| Crystal | System | Functional | Remark | Quadrupole coupling C_Q of ¹¹⁵In [MHz] | Field-gradient asymmetry η |
|---|---|---|---|---|---|
| InGaZnO4 (amorphous, low density, 4.75 g/cm³) | In atom (with a share of the trapped electrons; neighbours O at 2.11 and 2.21 Å; nearest metal Zn at 2.66 Å; 2.28 Å from the defect) at an O vacancy holding one H (charge -1; as H on metal; the missing O was bonded to 2 In and 1 Zn; nearest metals Zn at 1.8 Å, In at 2.3 Å, In at 2.3 Å, Ga at 3.2 Å and Ga at 3.7 Å) | LAK on r²SCAN geometries | such values missed their lab check, which had only other elements; a learned potential made the glass; metals trap two of the electrons, and in HSE06 such forms are almost never as stable as charge +1 | 385 | 0.58 |